Calculated properties

compound	symmetry	theory	volume [Å³ per atom]
Tb4Se3	R-3m, #166	r2SCAN+rVV10	25.5